Within r2SCAN-L, Ni3In [Pm-3m] (-1% uniaxial strain along [110]) is found to have a density of states within about 0.2 eV of the Fermi energy of 0.818 states/eV per atom, an average v$_{F}$ of 2.688 10⁵ m/s, a spin polarization near the Fermi level of -62.23 % and a highest spin moment of any atom of 0.296 μB. trigonal Zn$_{2}$Au$_{2}$LaMg [P-3m1] was studied in r2SCAN, where its density of states within about 0.2 eV of the Fermi energy equals 0.563 states/eV per atom, its intraband plasma frequency ω$_{p}$ (isotropic average) equals 4.809 eV, its ω$_{p}$ (basal plane) equals 5.262 eV, its unscreened plasma frequency along c equals 3.741 eV, its product of resistivity and electron mean free path, averaged over directions equals 13.02 10⁻¹⁶ Ω m² and its basal-plane ρλ equals 11.40 10⁻¹⁶ Ω m². trigonal LuNi2P2 [#164] was studied in LDA, where its density of states within about 0.2 eV of the Fermi energy equals 0.763 states/eV per atom. tetragonal WZn$_{2}$CuAs$_{4}$ [I-42m] was studied in r2SCAN, where its density of states within about 0.2 eV of the Fermi energy equals 0.498 states/eV per atom. Within OFR2, RuPt5 [Cmmm] (on the lattice of RuIr5) is found to have a density of states within about 0.2 eV of the Fermi energy of 1.425 states/eV per atom. Within vdW-DF-cx, orthorhombic Sc$_{3}$As$_{2}$S [Immm] ((100)-plane biaxial strain: -1%) (remark: doubtful: the average over energy may be far from the value at the Fermi level itself, and can even change the other way) is found to have a density of states within about 0.2 eV of the Fermi energy of 0.305 states/eV per atom. Ge4C [R3m] (+3% biaxial strain in the (0001) plane) was studied in r2SCAN, where its density of states within about 0.2 eV of the Fermi energy equals 0.093 states/eV per atom, its strain energy equals 19.48 meV atom⁻¹ and its half-trace of the in-plane stress tensor (compression negative) equals 5.346 GPa. Within AM05, tetragonal AgAu$_{2}$ [I4/mmm] is found to have a density of states within about 0.2 eV of the Fermi energy of 0.283 states/eV per atom and an average v$_{F}$ of 11.90 10⁵ m/s. Within r2SCAN+SOC, rhombohedral Nb$_{4}$V [R-3m] is found to have a density of states within about 0.2 eV of the Fermi energy of 1.535 states/eV per atom. tetragonal Co$_{2}$YSiAs [I4mm] (in the YCo$_{2}$SiP lattice) was studied in r2SCAN+rVV10, where its density of states within about 0.2 eV of the Fermi energy equals 0.422 states/eV per atom, its spin polarization near the Fermi level equals 17.49 % and its highest spin moment of any atom equals 0.715 μB. Within HSE06, orthorhombic Ti$_{3}$Te [Cmcm] is found to have a density of states within about 0.2 eV of the Fermi energy of 0.395 states/eV per atom. Within HSE06, MgRh2Ga [Fm-3m] is found to have a density of states within about 0.2 eV of the Fermi energy of 0.228 states/eV per atom and an average v$_{F}$ of 10.01 10⁵ m/s. Within HSE12s, rhombohedral Al$_{3}$VZr$_{2}$ [R-3m] (uniaxial [0001] strain of +1.2%) is found to have a density of states within about 0.2 eV of the Fermi energy of 0.415 states/eV per atom, a spin polarization near the Fermi level of 23.02 %, a highest spin moment of any atom of 2.297 μB, a strain energy of 1.731 meV atom⁻¹ and a uniaxial stress (+ tensile, − compressive) of 2.434 GPa. hexagonal VZrB$_{4}$ [P6/mmm] (in the TaVB$_{4}$ lattice) was studied in rVV10, where its density of states within about 0.2 eV of the Fermi energy equals 0.300 states/eV per atom. orthorhombic BiSnHgSb [I2$_{1}$2$_{1}$2$_{1}$] was studied in r2SCAN+SOC, where its density of states within about 0.2 eV of the Fermi energy equals 0.107 states/eV per atom. hexagonal BiAgBa [P-6m2] (in the BaAgSb lattice) was studied in LDA, where its density of states within about 0.2 eV of the Fermi energy equals 0.309 states/eV per atom and its average v$_{F}$ equals 2.462 10⁵ m/s. Within PBEsol, tetragonal AuNbZr$_{2}$ [P4/mmm] is found to have a density of states within about 0.2 eV of the Fermi energy of 1.007 states/eV per atom, a Hill shear modulus of 40.65 GPa, a VRH Young's modulus of 111.2 GPa, an elastic stiffness coefficient c$_{11}$ of 175.2 GPa, an elastic stiffness coefficient c$_{12}$ of 140.1 GPa and an elastic stiffness coefficient c$_{13}$ of 114.4 GPa. hexagonal Ca$_{3}$Si$_{5}$ [P-62m] was studied in r2SCAN+D3(BJ), where its density of states within about 0.2 eV of the Fermi energy equals 0.349 states/eV per atom. Within LDA, face-centered cubic Zn is found to have a density of states within about 0.2 eV of the Fermi energy of 0.277 states/eV per atom and an average v$_{F}$ of 13.98 10⁵ m/s. Hf2WPd [P4/mmm] (+1.5% uniaxial strain along [110]) was studied in r2SCAN, where its density of states within about 0.2 eV of the Fermi energy equals 0.645 states/eV per atom, its average v$_{F}$ equals 4.647 10⁵ m/s, its strain energy equals 2.393 meV atom⁻¹ and its uniaxial stress (+ tensile, − compressive) equals 2.707 GPa. Within PBEsol, cubic NiRhP [F-43m] is found to have a density of states within about 0.2 eV of the Fermi energy of 0.527 states/eV per atom, an average v$_{F}$ of 4.478 10⁵ m/s, a Hill shear modulus of 67.80 GPa, a VRH Young's modulus of 185.2 GPa, an elastic stiffness coefficient c$_{11}$ of 326.6 GPa and an elastic stiffness coefficient c$_{12}$ of 182.3 GPa. Within BEEF-vdW, rhombohedral GaMg$_{3}$La$_{4}$ [R-3m] (under 2 GPa) is found to have a density of states within about 0.2 eV of the Fermi energy of 1.062 states/eV per atom. tetragonal Pt$_{3}$Pd [I4/mmm] was studied in r2SCAN, where its density of states within about 0.2 eV of the Fermi energy equals 1.758 states/eV per atom, its average v$_{F}$ equals 3.227 10⁵ m/s, its intraband plasma frequency ω$_{p}$ (isotropic average) equals 6.831 eV, its ω$_{p}$ (basal plane) equals 7.128 eV, its unscreened plasma frequency along c equals 6.195 eV and its product of resistivity and electron mean free path, averaged over directions equals 4.738 10⁻¹⁶ Ω m². tetragonal WGe$_{2}$ [I4/mmm] (uniaxial strain ∥ [100]: +1.5%, transverse dimensions constant) was studied in WC, where its density of states within about 0.2 eV of the Fermi energy equals 0.282 states/eV per atom and its average v$_{F}$ equals 4.395 10⁵ m/s.